Simulation summary

According to harmonic transition-state theory on r²SCAN+rVV10//rev-vdW-DF2, the ligand-dissociation step Mo(cyclo[CCHCHCHCH])(CO)2(NO)* ⟶ Mo(CO)2(NO)* + cyclo[CCHCHCHCH]* at the Mo(110) surface (remark: the same calculation in rev-vdW-DF2 missed its lab check on barriers; the barrier may be far too high, as the path may not begin at the reactant's lowest pose) has a log10 of the backward rate constant in s⁻¹ (300 °C, per site at unit coverages) of 0.7.